When the recoil ejection of H from the surface of initially bare W(110), then modified (added H: 7.1 per nm²) (kick along the outward normal to the H atom, which has 3 H-W bonds to the surface and is outermost, 0.85 nm² cell at 0 K, one trajectory after a recoil of 3.254 eV) is calculated with r2SCAN molecular dynamics, the F_restoring on H at t = 2.22 fs is 1.80 eV/Å, the F_restoring on H at t = 4.83 fs is 2.05 eV/Å, the F_restoring on H at t = 8.44 fs is 1.24 eV/Å, the F_restoring on H at t = 12.9 fs is 0.52 eV/Å and the F_restoring on H at t = 20.33 fs is 0.20 eV/Å.

When the recoil ejection of H from the surface of hydroxylated monoclinic HfO2(-111), with 2.3 terminal OH, 2.3 bridging OH and 2.3 H2O per nm² (5.961 eV primary knock-on atom H in the topmost position, 1 H–O bond to the slab, directed along the normal toward vacuum, 1.31 nm² cell, 0 K, one simulation) is calculated with r2SCAN molecular dynamics, the F_restoring on H at t = 1.68 fs is 5.31 eV/Å, the F_restoring on H at t = 3.88 fs is 4.66 eV/Å, the F_restoring on H at t = 7.79 fs is 1.12 eV/Å, the F_restoring on H at t = 14.72 fs is -0.02 eV/Å, the F_restoring on H at t = 22.02 fs is 0.02 eV/Å and the F_restoring on H at t = 29.37 fs is 0.02 eV/Å.